DFT results

r2SCAN+SOC run on InGa2BP3Sb (space group Amm2, #38) finished: average electron effective mass = 0.29 m₀
mTASK run on CaAl2S4 (space group I422) finished: average electron effective mass = 0.66 m₀
DFT-PBEsol run on BaSrCd2F8 (space group Cm, #8) finished: average electron effective mass = 0.57 m₀
HSE03 run on Ga3B2NP4 (space group R3m, #160) (remark: doubtful: the gap is so narrow that the bands may be inverted) finished: average electron effective mass = 0.21 m₀
r2SCAN+D3(BJ) run on InGa7Se6S2 (space group P3m1, #156) finished: average electron effective mass = 0.19 m₀
DFT-HSE06 run on K2Na2SiCN4 (space group Cm, #8) finished: average electron effective mass = 0.58 m₀
DFT-r2SCAN run on Cd2Zn2S3Se (space group Amm2) finished: average electron effective mass = 0.16 m₀
DFT-r2SCAN run on Tl3IBr2 (space group Immm, #71) (remark: doubtful) finished: average electron effective mass = 0.33 m₀